Simulation summary

compound  symmetry  functional  remark  net spin moment [Bohr magnetons per atom]
CsVSe2  C2/c  r2SCAN  the magnetic order is undecided  0.50
W3Si2O13  P-1, no. 2  r2SCAN+U  -  0.00
Bi3S4Br  C2/m, no. 12  r2SCAN  -  0.00
PbMnSBr2  Pnma  r2SCAN+U+rVV10  -  0.00
Co17Hf2  R-3m, no. 166  r2SCAN  -  1.45
TlAu2Li  Pmma, no. 51  r2SCAN  -  0.00
VTiO4  Pc, no. 7  r2SCAN+U  -  0.17
TiBi2O5  Pnma, no. 62  r2SCAN  -  0.00
TaV3O20P4  I4, no. 79  r2SCAN+U  -  0.00
SrGeO3  P-1, no. 2  r2SCAN  -  0.00
MoNbSi4P8  Pm, no. 6  r2SCAN+D4  -  0.00
TiAlLa3S7  P6_3, no. 173  r2SCAN  the magnetic order is undecided  0.17
Be4Si2C5  P-3m1, no. 164  r2SCAN  -  0.00
CaSnTe2  P4/nmm  r2SCAN+rVV10  -  0.00
CaLi2B3  Cmcm, no. 63  rev-vdW-DF2  -  0.00
PtAg2O3  C2/m, no. 12  r2SCAN  -  0.00
InSbO4  I4_1md, no. 109  r2SCAN  -  0.00
Cu2SiS3  Imm2  r2SCAN  -  0.00
Be5CO5  Cm, no. 8  r2SCAN  -  0.00
PtMgH  P-6m2, no. 187  r2SCAN+rVV10  -  0.00
YTiTaO6  Cm  r2SCANh  -  0.00
MgIrB4  Pbam  r2SCAN  -  0.00
Be5Al6O14  P21  r2SCAN  -  0.00
SnONH  R3m, no. 160  HSE06+D3  -  0.00